First-principles data

PET-OMat-S (machine-learned potential) gives RuSiTe4 (Pca2_1, No. 29) (superlattice with a 2 + 2 repeat) a Voigt–Reuss–Hill shear modulus of 31.52 GPa, a Hill Young's modulus EH of 81.26 GPa, a Poisson's ratio (Voigt–Reuss–Hill average) of 0.289, an isotropic aggregate VP of 3.843 km/s, a transverse acoustic velocity vT in polycrystalline form of 2.093 km/s and a θD from the mean sound velocity of 239.0 K.
SevenNet-l3i5 (machine-learned potential) predicts that Ga2AlInO4 (R-3m, No. 166) (superlattice with a 1 + 1 repeat) has a Voigt–Reuss–Hill shear modulus of 55.55 GPa, a Hill Young's modulus EH of 123.8 GPa, a C11 of 136.0 GPa, a C12 of 44.09 GPa, a C13 of -21.58 GPa and a C33 of 208.4 GPa.
PET-OMat-S (machine-learned potential) predicts that YHf2N3 (P-3m1, No. 164) has a Voigt–Reuss–Hill shear modulus of 147.2 GPa, a Hill Young's modulus EH of 361.1 GPa, a C11 of 406.3 GPa, a C12 of 119.4 GPa, a C13 of 135.6 GPa and a C33 of 390.0 GPa.
PET-OMat-S (machine-learned potential) predicts that Hf2ZrTaW4Si4 (Amm2, No. 38) (superlattice with a 1 + 1 repeat) has a Voigt–Reuss–Hill shear modulus of 101.9 GPa, a Hill Young's modulus EH of 261.8 GPa, a Poisson's ratio (Voigt–Reuss–Hill average) of 0.284, an isotropic aggregate VP of 5.156 km/s, a transverse acoustic velocity vT in polycrystalline form of 2.831 km/s and a θD from the mean sound velocity of 372.3 K.
EAM (force field) gives Co3Pt (Pmmn, No. 59) a Voigt–Reuss–Hill shear modulus of 59.74 GPa, a Hill Young's modulus EH of 164.1 GPa, a Poisson's ratio (Voigt–Reuss–Hill average) of 0.373, an isotropic aggregate VP of 4.737 km/s, a transverse acoustic velocity vT in polycrystalline form of 2.130 km/s and a θD from the mean sound velocity of 314.9 K.
MACE-MPA-0 (machine-learned potential) gives MoWV8 (P4/m) (1 + 1 superlattice) a Voigt–Reuss–Hill shear modulus of 46.15 GPa, a Hill Young's modulus EH of 128.9 GPa, a Poisson's ratio (Voigt–Reuss–Hill average) of 0.396, an isotropic aggregate VP of 5.724 km/s, a transverse acoustic velocity vT in polycrystalline form of 2.372 km/s and a θD from the mean sound velocity of 332.2 K.
SevenNet-l3i5 (machine-learned potential) gives LaTeO (Cmce) a Voigt–Reuss–Hill shear modulus of 29.04 GPa, a Hill Young's modulus EH of 76.39 GPa, a Γ-point frequency of the computational cell's topmost phonon branch of 420.9 1/cm, a Poisson's ratio (Voigt–Reuss–Hill average) of 0.315, an isotropic aggregate VP of 4.039 km/s and a transverse acoustic velocity vT in polycrystalline form of 2.099 km/s.
PET-OMat-S (machine-learned potential) gives YInAl2 (P4/mmm) a Voigt–Reuss–Hill shear modulus of 39.57 GPa, a Hill Young's modulus EH of 98.25 GPa, a C11 of 105.2 GPa, a C12 of 50.68 GPa, a C13 of 33.84 GPa and a C33 of 122.9 GPa.
SevenNet-l3i5 (machine-learned potential) predicts that B19 TiAu (Pmma) has a Voigt–Reuss–Hill shear modulus of 17.93 GPa, a Hill Young's modulus EH of 51.55 GPa, a Poisson's ratio (Voigt–Reuss–Hill average) of 0.438, an isotropic aggregate VP of 3.692 km/s, a transverse acoustic velocity vT in polycrystalline form of 1.229 km/s and a θD from the mean sound velocity of 161.5 K.
r²SCAN gives InBiTeSe (R-3m, No. 166) (superlattice with a 2 + 2 repeat) a Voigt–Reuss–Hill shear modulus of 21.61 GPa, a Hill Young's modulus EH of 53.74 GPa, a C11 of 71.27 GPa, a C12 of 20.48 GPa, a C13 of 24.95 GPa and a C33 of 40.42 GPa.
PET-OMat-S (machine-learned potential) predicts that Mg2CoRhGa3 (P2/m) (2 + 2 superlattice) has a Voigt–Reuss–Hill shear modulus of 36.01 GPa, a Hill Young's modulus EH of 94.08 GPa, a Poisson's ratio (Voigt–Reuss–Hill average) of 0.306, an isotropic aggregate VP of 4.614 km/s, a transverse acoustic velocity vT in polycrystalline form of 2.437 km/s and a θD from the mean sound velocity of 319.1 K.
PET-MAD-S 1.6 (machine-learned potential) predicts that Mo2Ag2CuAl3 (P4mm) has a Voigt–Reuss–Hill shear modulus of 48.33 GPa, a Hill Young's modulus EH of 130.9 GPa, a C11 of 197.5 GPa, a C12 of 147.3 GPa, a C13 of 109.4 GPa and a C33 of 221.4 GPa.